Compound  Space group  Functional  Remark  top zone-centre optical mode [cm-1]
RbYbO2  R-3m  DFT (r2SCAN)  without LO-TO splitting  485
silicon monotelluride  #5  r2SCAN+rVV10  without LO-TO splitting  487